| Formula | Symmetry | Functional | Remark | Result |
|---|---|---|---|---|
| barium copper antimonide (BaCuSb) | P6$_3$/mmc | HSE06 + spin-orbit coupling | - | thermoelectric power of the undoped crystal at 300 K 13 μV K⁻¹; thermoelectric power of the undoped crystal at 600 K 14 μV K⁻¹; thermoelectric power of the undoped crystal at 900 K 14 μV K⁻¹ |
| CaCuBi intermetallic | P6$_3$/mmc | r2SCAN + spin-orbit coupling | The undoped crystal's own electrons and holes change the coefficient by 10 μV/K or more up to 10²⁰ per cm³ at 300 K, up to 10²⁰ at 600 K and up to 10²⁰ at 900 K, and the second set's often at heavier doping and lower temperature too. Those values, of which some even have their sign reversed, hang on the overlap, and on giving electrons and holes the same relaxation time. r2SCAN can close a real gap | undoped thermopower at 300 K with ∇T along a -41 μV K⁻¹; undoped thermopower at 600 K with ∇T along a -53 μV K⁻¹; undoped thermopower at 900 K with ∇T along a -49 μV K⁻¹; intrinsic Seebeck coefficient along the c axis at 300 K -19 μV K⁻¹; intrinsic Seebeck coefficient along the c axis at 600 K -31 μV K⁻¹; intrinsic Seebeck coefficient along the c axis at 900 K -58 μV K⁻¹ |